Computed values

[r2SCAN meta-GGA] CoBiS [#31]: maximum first-shell bond length around cobalt = 2.584 Å
[r2SCAN meta-GGA] Co4AlIn2Ge [#47]: maximum first-shell bond length around cobalt = 3.091 Å
[r2SCAN meta-GGA] Y3LuCo4 [#8], at 7.5 GPa: maximum first-shell bond length around cobalt = 2.207 Å, ΔV/V0 = -8.054 %
[HSE06 hybrid DFT] CoSnCl5F [#1], at 2 GPa: maximum first-shell bond length around cobalt = 2.464 Å, ΔV/V0 = -5.762 %